Calculated properties

With r²SCAN, we obtain for SbBO4 [I41/amd] (remark: without LO-TO splitting) a maximum zone-center phonon frequency (no LO-TO splitting) of 975 1/cm.

With r²SCAN+rVV10, we obtain for LuBC [Cmcm, No. 63] a formation energy from the elements of -0.6 eV per atom.

Calculations on TcNb3Cs2O12 [P213, No. 198] with r²SCAN yield a formation energy from the elements of -2.5 eV per atom.

With a learned potential, harmonic, on a structure that the potential relaxed and DFT didn't, we obtain for Hf6RuSn2 [P-62m] (element: Sn) a lowest Γ-point optical phonon frequency from a machine-learned potential (negative if imaginary) of 73 1/cm, an ω_max(Γ) (MLIP, no LO-TO splitting) of 190 1/cm, a minimum phonon frequency over cell-doubling q-points with a machine-learned interatomic potential (negative values denote imaginary frequencies) of 38 1/cm, a MLIP minimum phonon frequency ω_min (negative if imaginary, otherwise 0) of 0 1/cm, an upper limit of the phonon spectrum predicted by an ML potential of 205 1/cm and an average vibrational frequency calculated with a machine-learned force field of 118 1/cm.

Calculations on LuTlS2 [R-3m, No. 166] with r²SCAN yield an electron density-of-states effective mass of 1.76 mₑ, a smallest principal value of the conduction-band effective mass tensor of 0.65 mₑ, an effective electron mass mn* in the direction of largest mass of 0.91 mₑ, an interband spacing to the next-higher band at the electron band edge of 0.63 eV, a density of states effective mass of holes mdh of 0.44 mₑ and a minimum eigenvalue of the hole effective-mass tensor of 0.19 mₑ.

With AMSET in r²SCAN with spin-orbit coupling, we obtain for Cd2CaSb2 [P-3m1, No. 164] a S (AMSET, p = 10¹⁹ cm⁻³, T = 600 K) of 284 μV/K.

Calculations on Hf2NCl2 [P-3m1, No. 164] with r²SCAN+rVV10 yield an average in-plane plasma frequency of 5.57 eV.

Calculations on BeCuF4 [Pnma, No. 62] with PBEsol+U, of the electrons alone, at long wavelengths yield a birefringence magnitude of 0.025 and a refractive index of 1.515.

Calculations on ScOI (scandium oxyiodide) [P21/c, No. 14] with r²SCAN yield a ρ_calc of 4.40 g/cc, an E_compound − E_competing phases of 6 meV atom⁻¹ and an energy of cohesion of 5.51 eV per atom.

With r²SCAN, we obtain for NaCa2IO6 [P21/c] a formation energy from the elements of -2.0 eV per atom.

With r²SCAN+rVV10, we obtain for Ac2GeI2 [R-3m, No. 166] (remark: or more) an effective electron mass mn* in the direction of largest mass of 50 mₑ.

Calculations on MgBaK3Si [P4/nmm, No. 129] with GGA-PBEsol yield a ρ_calc of 1.74 g/cc and a density of states at the Fermi level of 0.55 per eV per atom.

Calculations on LaTlBrCl3 [Pmc21, No. 26] with HSE06 yield a calculated lowest direct bandgap of 4.47 eV.

Calculations on AgC2O2 [C2/m] with HSE06, on the structure from r²SCAN, of the electrons alone, at long wavelengths yield a HSE06 birefringence of 0.434 and a refractive index from the HSE06 hybrid functional of 1.908.

With r²SCAN+rVV10, averaged at 300 K, we obtain for NaCl-type gallium(III) nitride a ⟨mh*⟩ of 0.62 mₑ. Experimentally, GaN (hexagonal, P63mc) has a hole mass of 0.8 m_e (300 K).

With r²SCAN+rVV10, we obtain for ThCr2Si2-type Pd2BaAs2 a mean atomic volume of 21 Å^3/atom.

With HSE06, we obtain for Li2HgSiTe4 [I-42m] a magnetic moment per atom of 0.0 Bohr magnetons per atom.

With HSE06, we obtain for ThHf3O8 [P-42m] a calculated electronic band gap of 5.7 eV.

With r²SCAN+rVV10, averaged at 300 K, we obtain for AgCdPS4 [I-4] a ⟨mh*⟩ of 0.978 mₑ.

With r²SCAN, of the electrons alone, at long wavelengths, we obtain for OsAsP [Pmn21, No. 31] a refractive index of 4.130 and a birefringence magnitude of 0.507.

With PBEsol, from the optical spectrum, we obtain for NbTiCCl2 [P3m1, No. 156] (wavelength: 633, thickness: 10) an intraband plasma frequency of 3.88 eV.

With r²SCAN+rVV10, we obtain for RuY2LiI2 [P-3m1, No. 164] a majority-minus-minority spin polarisation of the current of 0.0 %, a root-mean-square Fermi speed ⟨v_F²⟩^(1/2) of 4.01 10⁵ m/s, a minimum plasma frequency over all directions of 0.42 eV, a ρ0λ of 33.3 10⁻¹⁶ Ω m², a best-axis resistivity scaling figure of merit ρ0 × λ of 22.5 10⁻¹⁶ Ω m² and an intraband plasma frequency maximised over crystal directions of 3.02 eV.

Calculations on Lu3Ni2Ge3 [Cmcm] with r²SCAN yield a ρ_calc of 10.05 g/cc, an E_compound − E_competing phases of -9 meV atom⁻¹, an energy of cohesion of 5.09 eV per atom and a density of states at the Fermi level of 0.29 per eV per atom.

With GGA-PBE, we obtain for Ni2LaB2C2 [I4/mmm, No. 139] a formation energy from the elements of -0.2 eV per atom.

With r²SCAN+rVV10, we obtain for Zr2Cd5Se4Cl10 [P2, No. 3] a magnetic moment per atom of 0.0 Bohr magnetons per atom.

With r²SCAN+rVV10, we obtain for TaCu2KS4 [Ama2, No. 40] a me* of 2.02 mₑ.

Calculations on RbSeO2F [P31, No. 144] (no spin) with r²SCAN yield a formation energy from the elements of -1.7 eV per atom.

Calculations on CuGe2P3 [Imm2, No. 44] with HSE06+D3 yield a calculated lowest direct bandgap of 0.53 eV, a ρ_calc of 4.51 g/cc and an E_compound − E_competing phases of 8 meV atom⁻¹. In experiments on CuGe2P3 (E1, F-43m), the optical gap is 0.9 eV (powder, 300 K, diffuse reflection). In experiments on CuGe2P3 (phase not stated), the density is 4.318 g/cm³.

With r²SCAN, we obtain for Bi2SiO5 (bismuth metasilicate) [Aem2, No. 39] a mean atomic volume of 14 Å^3/atom.

Calculations on Li2CuSi [F-43m] with r²SCAN, for the best-conducting or the mean polarisation yield an energy ħω_pl of the lowest plasma resonance (highest-conductivity or mean polarisation) of 2.43 eV.

Calculations on cubic Laves phase Rh2Y with GGA-PBEsol yield a phonon contribution to the resistivity at T = 300 K along the best-conducting axis of 24.60 uOhm cm, an electrical resistivity anisotropy ratio (max/min) of 1.00 and an electrical resistivity of a square nanowire 8 nm wide at 300 K of 45.0 uOhm cm.

With rev-vdW-DF2, we obtain for K2MgF4 [I4/mmm] a mean atomic volume of 15 Å^3/atom.